First-principles data

rhombohedral lithium nickel cobalt fluoride Li2NiCoF6 in R3, No. 146 was studied in r2SCAN+U shifted to the HSE06 gap, where its n(0) equals 1.50, its high-frequency relative permittivity equals 2.24, its 589 nm refractive index equals 1.51, its long-wavelength birefringence equals 0.003, its Δn at 589 nm equals 0.003 and its Abbe number equals 73.

tetragonal neptunium arsenide NpAs2 in P4/nmm, No. 129 was studied in DFT-r2SCAN, where its density equals 9.74 g/cc.

Within DFT-HSE06, orthorhombic EuCoO3 is found to have a largest absolute integrated magnetization in any Eu atomic sphere of 5.90 μB.

monoclinic Ba3PtAg2 intermetallic in P2/m, No. 10 was studied in DFT-r2SCAN, where its average Bader volume of Ba equals 32.3 Å³, its average Bader volume of Pt equals 39.3 Å³ and its average Bader volume of Ag equals 39.9 Å³.

Within r2SCAN+rVV10, SrLaBi in I4/mmm is found to have a magnetic moment per atom of 0.22 μB per atom.

cubic Ba4SiAs4 in P-43n, No. 218 was studied in r2SCAN+rVV10, where its average Bader volume of Ba equals 29.7 Å³, its average Bader volume of Si equals 13.8 Å³ and its average Bader volume of As equals 40.8 Å³.

Within DFT-r2SCAN, rhombohedral Ca3Pt7Cu2 intermetallic in R-3m, No. 166 is found to have an average Bader volume of Ca of 13.0 Å³, an average Bader volume of Pt of 21.3 Å³ and an average Bader volume of Cu of 12.7 Å³.

cubic Hf2MnPd intermetallic in Fm-3m, No. 225 was studied in DFT-r2SCAN, where its average volume per atom equals 16.8 A^3/atom.

orthorhombic MgCl2·H2O in Pnma, No. 62 was studied in r2SCAN+rVV10, where its effective mass of electrons along the crystallographic a axis equals 0.38 mₑ, its electron effective mass along [001] equals 0.41 mₑ and its effective electron mass in the b direction equals 0.41 mₑ.

Within DFT-HSE06, monoclinic C14H16FeN2O6 in P2_1/c, No. 14 is found to have a theoretical min. direct gap of 2.64 eV.

orthorhombic Ni5ZnGa2 intermetallic in Cmmm, No. 65 was studied in DFT-r2SCAN, where its energy width ΔE of the hyperbolic window equals 0.00 eV and its average imaginary part of the interband relative permittivity (800–2500 nm) equals 62.

tetragonal cesium potassium uranium oxide CsKU2O7 in P4/mmm, No. 123 was studied in DFT-r2SCAN, where its main component Vzz of the EFG tensor at Cs equals 3.12 ×10²¹ V/m², its quadrupole asymmetry parameter for cesium equals 0.00, its Cs quadrupolar coupling constant CQ (absolute value) equals 0.258 MHz, its highest pure quadrupole resonance frequency of cesium equals 0.055 MHz, its main component Vzz of the EFG tensor at K equals -0.55 ×10²¹ V/m² and its quadrupole asymmetry parameter for potassium equals 0.00.

orthorhombic Sr2SnBi2 intermetallic in Immm, No. 71 was studied in r2SCAN+rVV10, where its average volume per atom equals 34.2 A^3/atom.

cubic Sc4ON3 in Pm-3m, No. 221 was studied in DFT-r2SCAN, where its average Bader volume of Sc equals 8.8 Å³, its average Bader volume of O equals 12.2 Å³ and its average Bader volume of N equals 14.1 Å³.

Within DFT-r2SCAN, Pd6Bi2P in Fm-3m is found to have an average Bader charge of Pd of -0.23 e, an average Bader charge of Bi of 0.60 e and an average Bader charge of P of 0.18 e.

Within DFT-r2SCAN, hexagonal La3Mg2Pd3 intermetallic in P6_3/mcm, No. 193 is found to have an unscreened Drude plasma energy of 2.50 eV, a lowest plasmon excitation energy of 10.99 eV, a −Re(ε)/Im(ε) at a wavelength of 633 nm of 0.27, an absorptance averaged over the solar spectrum in the opaque limit of 40 %, a visible light transmission (VLT) through a 10 nm film of 31 % and an energy width ΔE of the hyperbolic window of 0.00 eV.